DFT results

The (20-21) surface plane of iron distannide (FeSn2) (P6222) was studied in r²SCAN, where its work function equals 4.30 eV.

Within r²SCAN, the (110) surface of Ti6ON2 (P42/mnm) is found to have a work function of 3.61 eV.

Within r²SCAN, the (20-21) surface plane of AuPb (P63/mmc) is found to have a work function of 3.94 eV.

Within r²SCAN, the (013) surface of CoNi2 (Immm) is found to have a work function of 4.94 eV.

Within r²SCAN, the (11-26) surface plane of N2V3 (R-3c) is found to have a work function of 3.81 eV.

Within r²SCAN, the (130) surface of Ti3GaC (Cmcm) is found to have a work function of 4.09 eV.

The (110) surface plane of BaCuTe2 (P4/nmm) was studied in r²SCAN, where its work function equals 4.78 eV.

The (151) surface plane of Li3MgZn (Cmcm) was studied in r²SCAN, where its work function equals 3.60 eV.